PBEsol+DMFT run on CuMoO4-III (P-1) (remark: not the ground state) finished: largest lasting moment of a d shell in the paramagnet = 0.901 μB, largest instantaneous moment of a d shell = 0.971 μB
r²SCAN run on monoclinic Hg₅SeTe₄ (No. 8) finished: lattice constant a = 7.962 Å, lattice constant b = 4.598 Å, lattice constant c = 18.93 Å, density = 7.709 g/cm³, mean distance to the nearest neighbour = 2.794 Å, β of the conventional cell = 98.12 °
PBEsol run on intermetallic PdCd, slab cut parallel to the (110) plane, ≈11 Å thick, Cd → Hg substitution at the outermost Cd sites finished: computed band gap = 0.0 eV
HISS run on tetragonal intermetallic PdNiSn₄(101) surface (No. 123), thickness t = 11.0 Å finished: computed band gap = 0.0 eV
optB86b-vdW run on tetragonal intermetallic VPtGa(110) surface (No. 107), thickness t = 9.8 Å finished: work function = 4.6 eV
HSE06 run on tetragonal GaNbO₄ (gallium niobium oxide) (No. 109), (110) surface, thickness t = 7.0 Å finished: computed band gap = 4.6 eV
r²SCAN run on rhombohedral Cu₂MoCl₆ (copper molybdenum chloride) (No. 146), two-dimensional crystal, N = 2 layers finished: net magnetic moment = 0.2 μB per atom
HSE06 run on tetragonal intermetallic WPt₆In (No. 123), neutral Pt antisite on the W site, 32-atom supercell, referenced to the pure elements (remark: doubtful: it includes the strain energy of another functional's geometry) finished: formation energy = -0.1 eV
PBEsol run on trigonal intermetallic Y₃Co₂(10-10) surface (No. 164), thickness t = 11.9 Å finished: surface energy = 1.6 J/m²
PBEsol run on tetragonal Co₂SrPAs(100) surface (No. 107), thickness t = 5.7 Å finished: net magnetic moment = 0.1 μB per atom
BEEF-vdW run on monoclinic CuMn₂Ge₂ (copper manganese germanide) (No. 13), Ga dopant on a Ge site (6-fold site), 1-in-12 replacement (remark: doubtful: it includes the strain energy of another functional's geometry) finished: substitution energy = -0.1 eV
r2SCAN+D3(BJ) run on Sc3Ga3Al2N8 (Cmm2), neutral Ga vacancy (site 2 of 2), 32-atom cell finished: computed widest gap near the Fermi level = 0.812 eV, computed gap between filled and empty levels = 0.782 eV
HSE06 run on Fr₂Se (francium selenide), slab cut parallel to the (110) plane, ≈15 Å thick, Fr → K substitution at the outermost Fr sites finished: computed band gap = 2.0 eV
HSE06 run on ZrTe2 (C2/m), (010) surface, 11.6 Å film (remark: doubtful: it includes the strain energy of another functional's geometry) finished: surface energy = 0.8 J/m²
N12 run on rhombohedral Hf₂Nb₂Ti₃C₇ (hafnium niobium titanium carbide) (No. 166) finished: density of states within about 0.4 eV of the Fermi level = 0.231 states/eV per atom
HSE06 run on orthorhombic Sn₂GeSi (No. 24), Bi dopant on a Sn site (next to 2 Ge and 2 Sn), 1-in-16 replacement (remark: doubtful: it includes the strain energy of another functional's geometry) finished: substitution energy = 0.8 eV
PET-OMat-S (machine-learned potential) run on CrNi14Ga (P4/mmm), neutral Ni vacancy (site 3 of 5), 32-atom cell, from the pure elements finished: formation energy = 1.7 eV
HSE06 run on Ca3Ni7B2 (C2/m), Co substituting for Ni (12-fold site), 1 in 21 finished: density of states within about 0.4 eV of the Fermi level = 0.256 states/eV per atom
PBEsol run on PdAu6Cu (P4/mmm), neutral Au-on-Cu antisite, 32-atom cell, from the pure elements finished: formation energy = 0.1 eV
HSE06 run on tetragonal ZrTi₃Ge₂ (zirconium titanium germanide) (No. 107) (remark: doubtful: it includes the strain energy of another functional's geometry) finished: formation energy = -0.7 eV per atom
SevenNet-0 (machine-learned potential) run on TaMoFe4 (F-43m), Mn substituting for Mo, 1 in 4 finished: substitution energy = 0.6 eV
HSE06 run on BaCeN2 (P63/mmc), (11-20) surface, 5.5 Å film finished: electron affinity = 1.2 eV
r²SCAN run on zincblende CdS (No. 216), Na dopant on a Cd site, 1-in-16 replacement finished: lattice constant a = 5.887 Å, mean distance from the doped site to its 4 nearest neighbours = 2.662 Å, change in volume per atom = 0.489 %
r²SCAN run on Cu3Sn (P63/mmc) finished: formation energy = 0.0 eV per atom [measured: Cu3Sn (phase not stated): formation enthalpy = -8 kcal/mol, or -0.087 eV/atom (298 K)]
r2SCAN+rVV10 run on triclinic PtTiS₂Te₂ (No. 1) finished: volume = 23 Å³ per atom
HSE06 run on cubic intermetallic MoNi₅ (No. 216), Pb dopant on a Mo site, 1-in-4 replacement finished: density of states within about 0.4 eV of the Fermi level = 0.582 states/eV per atom
r²SCAN run on tetragonal BaAu₂GeSn (No. 129) finished: density of states within about 0.4 eV of the Fermi level = 0.412 states/eV per atom
HSE12 run on tetragonal BaFeRhAs₂ (barium iron rhodium arsenide) (No. 119), (100) surface, thickness t = 4.0 Å finished: computed band gap = 0.0 eV
r²SCAN run on TaWSe3Te (Imm2), neutral Se-on-Te antisite, 24-atom cell, from the pure elements (remark: doubtful: it includes the strain energy of another functional's geometry) finished: formation energy = -0.8 eV
HSE06 run on tetragonal SnZn₂GeAs₄ (No. 82), Si dopant on a Sn site, 1-in-5 replacement finished: computed widest gap near the Fermi level = 0.937 eV, computed gap between filled and empty levels = 0.937 eV
GAM run on SnSi3 (Pm) finished: density of states within about 0.4 eV of the Fermi level = 0.112 states/eV per atom
HSE06 run on trigonal Y₃Al₄Ge₂ (yttrium aluminum germanide) (No. 157), neutral interstitial N, 27-atom supercell, referenced to the pure elements (remark: doubtful: it includes the strain energy of another functional's geometry) finished: formation energy = -2.0 eV